Calculated properties

amorphous InGaO_x (In/Ga = 1/2), O atom (neighbours Ga at 1.85 Å (which has 4 O), In at 2.17 Å (6 O), Ga at 2.21 Å (5 O), In at 2.28 Å (6 O); 3.78 Å from the defect) at an O vacancy holding one H (charge +1; as H on metal; the missing O was bonded to 3 Ga; nearest metals Ga at 1.9 Å, Ga at 2.3 Å, Ga at 2.7 Å, Ga at 2.9 Å and Ga at 2.9 Å) by HSE06 ΔSCF on r2SCAN geometries (remark: not checked against measurements; a learned potential made the glass; without the cell's charged background, about 0.2 eV higher per unit of positive charge) => core-level O 1s binding-energy shift (relative to its element's mean in the defect-free film) -0.13 eV
cubic gallium arsenide, nitrogen–selenium defect pair (N_As–Se_As), charge +1, atom: Se with 4 Ga at 2.54 to 2.65 Å, part of the defect by PBEsol ΔSCF on r2SCAN geometries (remark: such values missed their lab check, which had only other elements; one k-point can split like atoms by about 0.3 eV) => core-level Se 3d binding-energy shift (relative to Se on As's site at charge +1) -0.08 eV
OH-terminated α-cristobalite SiO2(101), 4.9 single SiOH/nm², reaction O-WCl4* + H2O2 → O-WCl3(OOH)* + HCl (co-reactant's ligand exchange; following O-H* + WCl5 → O-WCl4* + HCl; the grafted W is bonded to one O and one OH of the surface), 1.63 nm² surface cell by rev-vdW-DF2//r2SCAN+rVV10 (remark: not checked against measurements) => adsorption energy before reaction (negative if bound) -1.18 eV, reaction energy (from the separated reactants to the separated products) -0.13 eV, reaction energy (from the separated reactants to the separated products, at the best site found) -0.32 eV, reaction energy (from the separated reactants to the adsorbed products, before desorption) -0.37 eV, desorption energy of the gaseous product 0.24 eV
Zn2SnO4 (P4122) with 3.12% of the Zn atoms replaced by Zr (7.7×10²⁰ cm⁻³), neutral impurity under periodic boundary conditions, site surrounded by 6 O, site-symmetry group 2, cell held at the undoped r2SCAN lattice, without spin-orbit coupling by r²SCAN (remark: not checked against measurements) => calculated band gap of the undoped host 2.006 eV
CoSi2/Ga0.67Sc0.33N/CoSi2 stack in short circuit ((0001)-oriented wurtzite film, Si-terminated (111) electrodes), 8 cation planes thick, ordered alloy with zigzag chains of the rarer cation, fluorite-type CoSi2 strained to fit the film, abrupt single-domain model, at the interface that the polarization points away from by r2SCAN+rVV10 (remark: not checked against measurements) => areal density of contacts from the film's Ga to the electrode's Si 1.2 per nm², shortest length of contacts from the film's Ga to the electrode's Si 2.55 Å, mean length of contacts from the film's Ga to the electrode's Si 2.55 Å, areal density of contacts from the film's Sc to the electrode's Co 3.5 per nm², shortest length of contacts from the film's Sc to the electrode's Co 2.73 Å, mean length of contacts from the film's Sc to the electrode's Co 2.81 Å
NaCl (Fm-3m), in shear on (111) along [11-2], other stresses relaxed by r²SCAN => volume change (at 21% shear strain) 4.0 %, volume change (at 24.5% shear strain) 5.4 %
AlCl3 adsorbate on the Al/Sc-terminated Al3Sc(111) slab with a pre-existing Sc adlayer of 10.3 atoms nm⁻², surface cell area 1.16 nm² by RPBE//rev-vdW-DF2 (remark: the same calculation in rev-vdW-DF2 missed its lab check on clean surfaces; the program warned about an electronic state; an adsorbed state may be short-lived; it may split as it lands) => adsorption energy (negative if bound) -3.57 eV, change in adsorption energy from the clean surface (positive if weaker) -2.66 eV
reaction [CuI]3(g) → 3 CuI(s) by r2SCAN+rVV10//rev-vdW-DF2 (remark: this method missed its lab check, putting depositions too far uphill) => electronic reaction energy -2.12 eV, reaction free energy with each gas at 1 bar (200 °C) -1.21 eV, reaction free energy with each gas at 1 bar (300 °C) -1.03 eV, reaction free energy with each gas at 1 bar (400 °C) -0.86 eV
exchange reaction Ga(CH3)3(g) + SiCl(CH3)3(g) → Ga(CH3)2Cl(g) + Si(CH3)4(g) by transition-state theory with Eckart tunneling on r2SCAN-D4//ωB97X-D3(BJ) (remark: not checked against measurements) => log10 of the rate constant in cm³ molecule⁻¹ s⁻¹ (100 °C, high-pressure limit) -32.9, log10 of the rate constant in cm³ molecule⁻¹ s⁻¹ (200 °C, high-pressure limit) -29.2, log10 of the rate constant in cm³ molecule⁻¹ s⁻¹ (300 °C, high-pressure limit) -26.8, log10 of the rate constant in cm³ molecule⁻¹ s⁻¹ (400 °C, high-pressure limit) -25.0
Rh(100): cyclo[CCH(O)CH2CH2CCHCHCH2]* → cyclo[CCH(O)CH2CH2CCHCHCH]* + H* by harmonic transition-state theory on RPBE//rev-vdW-DF2 => log10 of the forward rate constant in s⁻¹ (200 °C) 8.2, log10 of the forward rate constant in s⁻¹ (300 °C) 9.2, log10 of the forward rate constant in s⁻¹ (400 °C) 9.8, log10 of the backward rate constant in s⁻¹ (300 °C, per site at unit coverages) 5.7
gaseous Ni(CH3CH(CH3)O)(acac), acac: acetylacetonate by ωB97M-V//ωB97X-D3(BJ) (remark: the singlet is spin-contaminated, so the true gap may be twice this) => energy of the singlet relative to the triplet 37.0 kJ/mol
gaseous MnCp(C2Me2)(CO)⁻, quartet, anion of: (2-butyne)(carbonyl)(cyclopentadienyl)manganese by ωB97X-D3(BJ) (remark: a ground state's spin is unsure) => zero-point energy 4.775 eV
ordered AlSb0.5As0.5 (#115), substitutional oxygen on the antimony site, ordered phase of the alloy, optimal growth conditions for incorporation, chemical potentials of -5.61 eV (O) and -0.48 eV (Sb) relative to their elemental references by r2SCAN+rVV10 with HSE06 band edges (remark: not checked against measurements) => formation energy with Fermi level at valence band top (charge +1) 2.38 eV, formation energy with Fermi level at valence band top (charge 0) 3.04 eV, formation energy with Fermi level at valence band top (charge -1) 3.41 eV, formation energy with Fermi level in mid gap 2.75 eV
exchange reaction MoO2Cl2(g) + SiF4(g) → MoO2ClF(g) + SiClF3(g) by r2SCAN-D4//ωB97X-D3(BJ) (remark: not checked against measurements) => reaction enthalpy at 298 K 54.2 kJ/mol
gas-phase ligand exchange Ti(N(CH3)2)3Cp + AlCl3 → Ti(N(CH3)2)2CpCl + Al(N(CH3)2)Cl2 by ωB97M-V//ωB97X-D3(BJ) => Eckart tunneling factor at the highest transition state (100 °C) 1, Eckart tunneling factor at the highest transition state (200 °C) 1, Eckart tunneling factor at the highest transition state (300 °C) 1, Eckart tunneling factor at the highest transition state (400 °C) 1
bare Mo(110) slab, N atom (bonded to 2 C and Mo) of intact adsorbed Mo(NMe2)4, adsorbate coverage of 0.89 per nm² by r2SCAN ΔSCF on r2SCAN+rVV10 geometries (remark: its lab check passed, but had no case like this; partly dissociated, with a bond stretched by over 18%) => core-level N 1s binding energy (from the Fermi level, calibrated to one measured line) 397.92 eV
Pca2_1 ZrO2 (011) slab in vacuum (8 cation layers), bulk P along [001], NH-substituted surfaces (3 O replaced per 38 Å² on each) by PBEsol on r2SCAN+rVV10 geometries (remark: not checked against measurements; includes the effect of the field from its faces' net charge; the bare film is only metastable) => energy change from the bare film (per O replaced by NH, taking up NH3 and giving off H2O, negative if favorable) 0.904 eV
added Mo atom in a-Ta3N5, charge state q = +4, lowest-energy site per supercell, averaged over supercells by r²SCAN (remark: this method missed its lab check; a learned potential made the glass) => distance from Mo to its nearest atom 1.83 Å
amorphous GaZnO_x (Ga/Zn = 5/1), O atom (bonded to 3 Ga; 3.77 Å from the defect) at an O vacancy holding one H (charge +1; as H on metal; the missing O was bonded to 2 Ga and 1 Zn; nearest metals Ga at 2.0 Å, Ga at 2.0 Å, Zn at 2.6 Å, Ga at 3.1 Å and Ga at 3.3 Å) by r²SCAN (remark: not checked against measurements; a learned potential made the glass; without the cell's charged background, about 0.2 eV higher per unit of positive charge; with the core hole its sign may differ) => initial-state O 1s binding-energy shift (relative to its element's mean in the defect-free film) 0.60 eV, initial-state O 1s binding-energy shift (relative to the same atom without the defect) 0.01 eV
(Sc, Mo) co-doped rutile TiO2 with 2 Sc and 1 Mo on Ti sites in 16 formula units, clamped single-domain crystal at 0 K, lowest-energy atomic arrangement found, optimized at zero stress, space group Cm, referred to ideal rutile axes a ≤ b by PBEsol (remark: the same calculation in r2SCAN+rVV10 missed its lab check; the rutile cell can't hold a distortion that may lower it; a very soft mode makes the permittivity uncertain along one axis; functionals disagree over twofold along one direction; functionals give different space groups; the cell is polar, so this may be a frozen ferroelectric's response; undoped rutile TiO2 comes out much too soft) => lowest principal static permittivity 89.8, middle principal static permittivity 1130, highest principal static permittivity 1750
reactant complex of the gas-phase oxidative addition Ru(PhEt) + PH3 → RuH(PhEt)(PH2), triplet; PhEt: ethylbenzene by PW6B95-D3(BJ)//ωB97X-D3(BJ) (ωB97X-V for some structures) (remark: not checked against measurements) => enthalpy at 298 K relative to the separated reactants -143.5 kJ/mol
bare Cu(111) slab, O atom (bonded to N, and to Cu of the surface) of intact adsorbed Co(CO)3(NO), adsorbate coverage of 1.14 per nm² by r2SCAN ΔSCF on r2SCAN+rVV10 geometries (remark: not checked against measurements) => core-level O 1s binding-energy shift (relative to O bonded to N in gaseous Co(CO)3(NO), after adding the adsorbate-free surface's work function) -5.11 eV, initial-state part of the O 1s shift (relative to O bonded to N in gaseous Co(CO)3(NO), after adding the adsorbate-free surface's work function) -1.82 eV, final-state (screening) part of the O 1s shift (relative to O bonded to N in gaseous Co(CO)3(NO), after adding the adsorbate-free surface's work function) -3.29 eV
NaCl-type Al0.67Sc0.33N with zinc substituting for 8.33% of the cations and oxygen for 8.33% of the anions, cell and ions relaxed to zero stress, single Al28Sc16Zn4N44O4 SQS cell by HSE06 on r2SCAN+rVV10 geometries (remark: this method missed its lab check) => calculated band gap (counting any defect levels) 2.71 eV
amorphous InGaO_x (In/Ga = 3/1), In atom (bonded to 5 O; 3.98 Å from the defect) at interstitial H (charge +1; as a hydroxyl; nearest metals In at 2.5 Å, In at 2.7 Å, In at 2.9 Å, In at 3.0 Å and In at 3.1 Å) by LAK on r2SCAN geometries (remark: such values missed their lab check, which had only other elements; a learned potential made the glass; the sign means little, as η is near 1) => quadrupole coupling C_Q of ¹¹⁵In -178 MHz
wurtzite aluminum nitride (#186), carbon–scandium defect pair (C_N–Sc_Al), most stable geometry for each charge state by HSE06 (remark: its two charges lie on unlike sites or axes; not checked against measurements) => transition level above valence band (+3/0) 0.48 eV, pressure coefficient of the transition level's height above the valence band (+3/0) -10 meV/GPa, pressure coefficient of the transition level's depth below the conduction band (+3/0) 54 meV/GPa
single W adatom on Ru(0001) with 0.25 ML Au substituted into the top layer by transition-state theory on RPBE with r2SCAN+rVV10's prefactor (remark: not checked against measurements; the added element's arrangement is assumed; the prefactor is assumed, and may be tenfold off) => rate per path of exchange with a surface atom (25 °C) 2.8e-20 s⁻¹, rate per path of exchange with a surface atom (100 °C) 7.3e-14 s⁻¹, rate per path of exchange with a surface atom (250 °C) 1.5e-06 s⁻¹, rate per path of exchange with a surface atom (400 °C) 0.017 s⁻¹
amorphous multicomponent oxide with In, Ga and Zn cations in a mole ratio of 2:1:2, O atom (bonded to 1 In, 1 Ga and 1 Zn; 3.23 Å from the defect) at interstitial H (charge +1; as a hydroxyl; nearest metals Ga at 2.5 Å, Ga at 2.5 Å, Zn at 2.6 Å, In at 2.7 Å and In at 2.7 Å) by HSE06 on r2SCAN geometries (remark: such values missed their lab check; a learned potential made the glass; includes a lasting rearrangement of the glass) => quadrupole coupling C_Q of ¹⁷O 5.50 MHz
reaction Ru(acac)2(CO)2* → Ru(acac)2(CO)* + CO* on Al-terminated RuAl(100) precovered with 22.3 Ru per nm², 1.61 nm² cell, acac: acetylacetonate by optB88-vdW//rev-vdW-DF2 (remark: the same calculation in rev-vdW-DF2 missed its lab check on clean surfaces' barriers; the program warned about an electronic state; the search may have missed a lower arrangement of the layer; the clean surface was searched harder than the layer; it binds differently on the clean surface) => energy of the transition state less that on the clean surface, both relative to the gas -1.49 eV
InP (F-43m), cleavage through a sheet of interstitial H in the (110) plane, 2.03 H per nm² or 1 per 2 primitive cells of the plane, neutral cell, cut between atomic planes 2.09 Å apart, with In and P outermost on both sides by PBEsol on rescaled r2SCAN geometries (remark: not checked against measurements; may be of another magnetic state) => change in the rigid work of separation per H atom (from the pure crystal's) -0.90 eV, peak traction (in rigid separation, estimated at r2SCAN's peak opening) 12.7 GPa, relative change in the peak traction (from the pure crystal's, estimated at r2SCAN's peak opening) -10.9 %
aminated m-HfO2(001) with 3.8 bridging NH2/nm² and 3.8 bridging OH/nm², surface Hf atom (bonded to 5 O and N, and to F of the adsorbate; 1.3 Å below the adsorbate-free surface's top heavy atom) beside intact adsorbed SiF4, adsorbate coverage of 0.95 per nm² by r2SCAN ΔSCF on r2SCAN+rVV10 geometries (remark: its lab check passed, but had no case like this; the surface is metastable, as it has a lower form; less sure for a transition metal in a compound) => core-level Hf 4f7/2 binding-energy shift (relative to the substrate's own line) 0.20 eV, initial-state part of the Hf 4f7/2 shift (relative to the substrate's own line) 0.01 eV, final-state (screening) part of the Hf 4f7/2 shift (relative to the substrate's own line) 0.19 eV
amorphous In-Ga-Zn oxide (In:Ga:Zn = 1:1:2), O atom (bonded to 1 In, 1 Ga and 1 Zn; 3.01 Å from the defect) at interstitial H (charge -1; as H on metal; nearest metals Zn at 1.7 Å, Ga at 1.7 Å, Zn at 2.6 Å, Ga at 3.2 Å and In at 3.3 Å) by r²SCAN (remark: such values missed their lab check; a learned potential made the glass; usually not the lowest form at this charge; includes a lasting rearrangement of the glass) => quadrupole coupling C_Q of ¹⁷O 4.97 MHz, field-gradient asymmetry η 0.74
gas-phase dissociation TeCl(OSiMe3) → TeCl + OSiMe3 by PBE0-D3(BJ)//ωB97X-D3(BJ) (remark: not checked against measurements) => bond dissociation energy at 0 K 2.74 eV